Calculated properties

formula & case & functional & remark & result \\
\hline
aqueous Si(OH)$_3$-OSiF$_3$ + HF reaction (Si–O cleavage, SiO$_2$ cluster model) & 3 further explicit waters, etchant at 1 mol/L, associative path & ωB97M-V/C-PCM//B3LYP-D4 & this method missed its lab check & Gibbs energy barrier at 25 °C (largest rise from the reactants or any minimum reached first) 51.1 kJ/mol; log10 of the Eyring rate per bond in s⁻¹ (25 °C, 1 mol/L of etchant) 3.8 \\
aqueous cleavage of the Si-Si bond of Si(OH)-Si under the dimer of a nine-atom cage cut from Si(100) and capped with H (a cluster model of silicon) by HF & 3 further explicit waters, etchant at 1 mol/L, associative path & r2SCAN-D4/SMD//B3LYP-D4 & this method missed its lab check & Gibbs energy barrier at 25 °C (largest rise from the reactants or any minimum reached first) 74.2 kJ/mol; log10 of the Eyring rate per bond in s⁻¹ (25 °C, 1 mol/L of etchant) -0.2 \\
oxidative attack of H$_2$O$_2$ on the Si–Ge bond of the SiH$_2$(OH)–GeH$_3$ cluster model of SiGe in water & 3 further explicit waters, etchant at 1 mol/L, multistep oxidation & PBE0-D3(BJ)/SMD//B3LYP-D4 & this method missed its lab check; ωB97M-V's barriers for Ge and SiGe are far above those from measured etch rates & Gibbs energy barrier at 25 °C (largest rise from the reactants or any minimum reached first) 79.6 kJ/mol; log10 of the Eyring rate per bond in s⁻¹ (25 °C, 1 mol/L of etchant) -1.2 \\
cleavage of the Si–O bond in Si(CH$_3$)$_2$(OH)-OH, a molecular model of low-k organosilicate glass, by the F⁻ ion in water & 3 further explicit waters, etchant at 1 mol/L, associative path & r2SCAN-D4/SMD//B3LYP-D4 & this method missed its lab check & Gibbs energy barrier at 25 °C (largest rise from the reactants or any minimum reached first) 86.4 kJ/mol; log10 of the Eyring rate per bond in s⁻¹ (25 °C, 1 mol/L of etchant) -2.3 \\
hydrolytic cleavage in water of the germanium–hydrogen bond of germanium modeled as a GeH(GeH$_3$)$_2$–H cluster & 1 further explicit water, in pure water, direct path with no adduct & r2SCAN-D4/SMD//B3LYP-D4 & this method missed its lab check; ωB97M-V's barriers for Ge and SiGe are far above those from measured etch rates & Gibbs energy barrier at 25 °C (largest rise from the reactants or any minimum reached first) 202.0 kJ/mol; log10 of the Eyring rate per bond in s⁻¹ (25 °C, in pure water) -22.6 \\
the aqueous oxidation of the Si-Si bond of Si(OH)3-SiH3 (a cluster model of silicon) by HO2⁻ & 4 further explicit waters, etchant at 1 mol/L, multistep oxidation & ωB97M-V/SMD//B3LYP-D4 & this method missed its lab check & Gibbs energy barrier at 25 °C (largest rise from the reactants or any minimum reached first) 42.0 kJ/mol; log10 of the Eyring rate per bond in s⁻¹ (25 °C, 1 mol/L of etchant) 5.4; log10 of the second-order Eyring rate constant per bond in L mol⁻¹ s⁻¹ (25 °C, dilute limit) 8.2 \\
aqueous Si-Br bond breaking on post-halogen-etch Si (Si(SiH$_3$)$_3$-Br cluster) with HF as the attacking species & no further explicit waters, etchant at 1 mol/L, direct path with no adduct & ωB97M-V/C-PCM//B3LYP-D4 & this method missed its lab check & Gibbs energy barrier at 25 °C (largest rise from the reactants or any minimum reached first) 147.1 kJ/mol; log10 of the Eyring rate per bond in s⁻¹ (25 °C, 1 mol/L of etchant) -13.0 \\
Si–N bond cleavage in Si(NH$_2$)$_3$-NH$_2$ (silicon nitride cluster model) via acid hydrolysis with aqueous H$_3$O⁺ & 3 further explicit waters, etchant at 1 mol/L, associative path & PBE0-D3(BJ)/SMD//B3LYP-D4 & this method missed its lab check; ωB97M-V's Si-N barriers are far below those from measured etch rates & Gibbs energy barrier at 25 °C (largest rise from the reactants or any minimum reached first) 39.9 kJ/mol; log10 of the Eyring rate per bond in s⁻¹ (25 °C, 1 mol/L of etchant) 5.8 \\